DFT results

Within r²SCAN, ScMnSi [P4/nmm, No. 129] is found to have a Sc 3d PDOS at EF (states/eV/Sc atom) of 0.78, a Mn 3d PDOS at EF (states/eV/Mn atom) of 0.92 and a Si 3p PDOS at EF (states/eV/Si atom) of 0.15.
Na4Cd3(CO3)4(OH)2 [P21/c] was studied in r2SCAN+rVV10, where its Cd 4d orbital occupancy per atom equals 10, its band center ε_4d − E_VBM of occupied Cd states equals -6.38 eV, its H 1s orbital occupancy per atom equals 0.3, its band center ε_1s − E_VBM of occupied H states equals -6.01 eV, its C 2p orbital occupancy per atom equals 1.4 and its band center ε_2p − E_VBM of occupied C states equals -6.08 eV.
Sr₂Pd₄Al₃ [Cmce, No. 64] was studied in r²SCAN, where its real relative permittivity (n² − k²) at 633 nm equals -6.6 and its dielectric loss factor ε″ at 633 nm wavelength equals 12.
Within HSE, ordered Hg₀.₇₅Cd₀.₂₅F₂ [Pm3̄m, No. 221] is found to have a theoretical minimum direct band gap of 3.30 eV, a theoretical band gap including spin-orbit coupling of 2.94 eV and a theoretical SOC-corrected minimum direct gap of 2.94 eV.
Within r²SCAN, Y₂Ni₄GeSb₃ [P4̄m2, No. 115] is found to have an interband part of Im ε(ω) at a photon energy of 0.5 eV of 43, an interband part of Im ε(ω) at a photon energy of 0.75 eV of 33, an interband part of Im ε(ω) at a photon energy of 1 eV of 26, an interband part of Im ε(ω) at a photon energy of 1.25 eV of 19, an interband part of Im ε(ω) at a photon energy of 1.5 eV of 15 and an interband part of Im ε(ω) at a photon energy of 2 eV of 17.
LaAuInGa [F4̄3m, No. 216] was studied in r²SCAN (remark: metallic, and in good metals electrons carry most of the heat), where its bulk/shear modulus ratio equals 7.09, its longitudinal acoustic velocity equals 3.03 km/s, its shear sound velocity equals 1.05 km/s, its Debye-averaged speed of sound equals 1.19 km/s, its Debye temperature TD equals 124 K and its amorphous limit of the lattice thermal conductivity equals 0.35 W/m·K.
Within r²SCAN, ordered Hg₀.₅Zn₀.₅S [I4̄2d, No. 122] is found to have a magnitude of the S quadrupole coupling constant of 3.15 MHz and a maximum sulfur nuclear quadrupole resonance (NQR) frequency of 1.61 MHz.
CrAsSe [P213] was studied in r2SCAN with spin–orbit coupling, where its Cr orbital moment for magnetization along the a axis equals -0.014 μB.
NaCaPuBr6 [P-31c] was studied in r2SCAN+U, where its average volume per atom equals 34.0 Å³/atom.
Zr₃Pt₅ [P4/mmm, No. 123] was studied in r²SCAN, where its interband part of Im ε(ω) at a photon energy of 3 eV equals 17 and its interband part of Im ε(ω) at a photon energy of 5 eV equals 15.
In2USnCl8 [P-1] was studied in r2SCAN+rVV10, where its local magnetic moment on U equals 1.87 μB.
Within HSE, Sc₃BC₃ [P4/mmm, No. 123] is found to have a theoretical VBM–CBM gap of 0.00 eV.
ScZr5In2 [Pbam] was studied in r²SCAN, where its In 5p orbital occupancy per atom equals 2.5 and its centroid of the occupied In 5p PDOS (EF = 0) equals -2.27 eV.
Within r²SCAN, Pd₇P₂Te [I4/mmm, No. 139] is found to have a maximum ρλ over the transport axes of 40.6 ×10⁻¹⁶ Ω m².
C₂₄H₂₃BrO₃ [P1, No. 1] was studied in r2SCAN+rVV10, where its valence-band separation Ev1 − Ev2 equals 0.55 eV.
Mo₃PtGaN [P2₁3, No. 198] was studied in r²SCAN (remark: metallic, and in good metals electrons carry most of the heat), where its bulk/shear modulus ratio equals 2.43, its longitudinal acoustic velocity equals 6.01 km/s, its shear sound velocity equals 3.10 km/s, its Debye-averaged speed of sound equals 3.47 km/s, its Debye temperature TD equals 436 K and its amorphous limit of the lattice thermal conductivity equals 1.2 W/m·K.
CrFeNi₃ [C2/m, No. 12] was studied in r²SCAN, where its ħω_p equals 2.46 eV, its RMS Fermi velocity equals 1.76 ×10⁵ m/s, its electrical resistivity times electron MFP equals 16.8 ×10⁻¹⁶ Ω m², its smallest principal plasma frequency equals 1.46 eV, its maximum plasma frequency equals 2.87 eV and its ρλ product along the best axis equals 12.1 ×10⁻¹⁶ Ω m².
Within r²SCAN, Ca₂Ir₂Sn₂B [C2/m, No. 12] is found to have a maximum ρλ over the transport axes of 67.0 ×10⁻¹⁶ Ω m².
Rh₅Si₂B [Pbam, No. 55] was studied in r²SCAN, where its 400–700 nm absorption cross section per volume of a sphere in water in the small-particle limit equals 17 μm²/μm³ and its 700–1350 nm absorption cross section per volume of a sphere in water in the small-particle limit equals 4.2 μm²/μm³.
Within r2SCAN+U, LiPm2FeO6 [R-3] is found to have a zz component of the Li electric-field-gradient tensor in its principal axis system of 0.067 ×10²¹ V/m², an asymmetry parameter of the electric field gradient at Li of 0.00, a magnitude of the Li quadrupole coupling constant of 0.064 MHz, a maximum lithium nuclear quadrupole resonance (NQR) frequency of 0.032 MHz, a zz component of the Fe electric-field-gradient tensor in its principal axis system of 0.51 ×10²¹ V/m² and an asymmetry parameter of the electric field gradient at Fe of 0.13.
Within r2SCAN+rVV10, C₁₁H₁₉NO₄ [P1, No. 1] is found to have a nearest-neighbour bond length d(H–O) of 0.99 angstrom, a nearest-neighbour bond length d(C–H) of 1.09 angstrom, a nearest-neighbour bond length d(C–O) of 1.22 angstrom and a nearest-neighbour bond length d(C–N) of 1.35 angstrom.
Ba₈Zn₂Ga [C2/m, No. 12] was studied in r²SCAN, where its nearest-neighbour bond length d(Ba–Zn) equals 3.30 angstrom and its nearest-neighbour bond length d(Ba–Ga) equals 3.53 angstrom.
Within r²SCAN, LaNi₄Ga [Cmmm, No. 65] is found to have an average volume per atom of 14.6 Å³/atom.
Within r²SCAN, Y₄Ru₂Au [R3̄m, No. 166] is found to have an interband part of Im ε(ω) at a photon energy of 3 eV of 11 and an interband part of Im ε(ω) at a photon energy of 5 eV of 8.1.